Task: estimate the optB88-vdW//rev-vdW-DF2 result for the reaction MoH2Cp2* + O* → MoH2(Cp)* + cyclo[CH(O)CHCHCHCH]* on Mo(110) precovered with 11.4 O per nm² (lateral cell area: 1.75 nm²) (remark: the same calculation in rev-vdW-DF2 missed its lab check on clean surfaces' barriers; an adsorbate's ring lies on the surface, and has nearly left its metal; the layer rearranges into a lower form than its reference; the layer has a lower arrangement that the search missed; the barrier may be far too high, as the path may not begin at the reactant's lowest pose; the barrier may be too low, as DFT didn't follow the whole path; DFT didn't follow the whole path).
Answer: activation energy E_a (reference: reactants adsorbed separately) 1.92 eV

Task: estimate the RPBE//rev-vdW-DF2 result for the reaction Ir(C2H4)2(acac)* + H* → Ir(C2H4)2* + Hacac* on Ir(100) (Hacac: acetylacetone (enol), acac: acetylacetonate) (remark: the saddle is only one stage's, and another may be higher; DFT didn't follow the whole path; an earlier saddle may be higher).
Answer: activation energy E_a (reference: reactants adsorbed separately) 0.93 eV